First-principles data

formula; space group; system; functional; remark; result
a-In–Ga–Zn–O with cation ratio In:Ga:Zn = 4:1:1; -; "O atom (bonded to 3 In and 1 Ga; to 4 In and 1 Ga without the defect; 3.05 Å from the defect) at interstitial H (charge +1; as a hydroxyl; nearest metals Zn at 2.3 Å, Ga at 2.5 Å, In at 2.6 Å, In at 3.4 Å and In at 3.4 Å)"; r2SCAN meta-GGA; "such values missed their lab check; a learned potential made the glass; includes a lasting rearrangement of the glass"; "¹⁷O C_Q 2.65 MHz; asymmetry parameter of the nuclear quadrupole interaction 0.31"
the aqueous cleavage of the Si-O bond of Si(OH)2F-OSi(OH)3 (a cluster model of SiO2) by acid hydrolysis with H3O⁺; -; 1 further explicit water, etchant at 1 mol/L, associative path; ωB97M-V/C-PCM//B3LYP-D4; "this method missed its lab check; no saddle was found, so a constrained structure stands in for it; in ωB97M-V/SMD it lies below a neighboring minimum, so is no barrier from that side; with so few waters the separated reactants lie too high, so the etchant seems too reactive"; fourth transition-state free energy with respect to infinitely separated reactants (silicon–oxygen bond cleavage, 25 °C) 85.2 kJ/mol
amorphous In-Zn-O with In:Zn = 1:2; -; O atom (bonded to 2 In and 2 Zn at 1.96 to 2.20 Å), undefected host, quenched structure no. 3; LAK on r2SCAN geometries; "such values missed their lab check; a learned potential made the glass"; ¹⁷O C_Q 2.41 MHz
InP (F-43m) with Sc replacing 3.12% of the In atoms (6.1×10²⁰ cm⁻³); -; neutral dopant repeated periodically, cell clamped at the dopant-free r2SCAN+rVV10 lattice, SO coupling ignored; LAK on r2SCAN geometries; the same calculation in HSE06 missed its lab check; theoretical bandgap shift upon doping, measured between the host-like band edges 0.122 eV
aluminum antimonide; -; Pd interstitial (Pdᵢ), chemical potentials referenced to the elemental phases; r2SCAN+rVV10 with HSE06 band edges; "a lower state may be missing; not checked against measurements"; "formation energy with the Fermi level at midgap 0.23 eV; lowest-formation-energy charge state at midgap 0.00 e"
Hf0.5Zr0.5O2/SiO2 on Si(001); -; "Si atom (bonded to 3 O at 1.62 to 1.66 Å and 1 Si at 2.49 Å; 1.5 Å from the defect's centre; 0.5 Å into the amorphous SiO2 from the SiO2/Hf0.5Zr0.5O2 interface nearest the channel's lower face) at an O vacancy (charge 0; 1.7 Å into the amorphous SiO2 from the SiO2/Hf0.5Zr0.5O2 interface nearest the channel's lower face) in a stack"; HSE06 ΔSCF; "atoms' shifts narrowly missed their lab check; one small model of the interface; the frozen core made Si's shifts 12% too large in test molecules"; Si 2p core-level shift relative to the same atom in the defect-free structure -0.78 eV
triniobium aluminide; Pm3̄n; freestanding (100) thin film (t = 1.76 nm), 13-layer slab, Al/Nb-terminated on both sides; r2SCAN meta-GGA; "magnetic here, unlike the bulk, perhaps spuriously; functionals differ widely on its moments"; g(E_F), electronic density of states per atom at the Fermi level 1.13 states/(eV atom)
InGaZnO4; -; recoiling O atom, layered, Ga/Zn-ordered structure, axes b < a < c, bonded to 3 In and 1 Zn, 182-atom cell at 0 K, kicked about 3° off [100], 60° from pointing at a bonded neighbour, on a line that passes 0.9 Å from the In atom 3.9 Å ahead, one trajectory after a recoil of 14.3 eV; HSE06 on r2SCAN geometries; "not checked against measurements; may depend on the k-points and the cell's size"; stored defect energy after relaxation 6.33 eV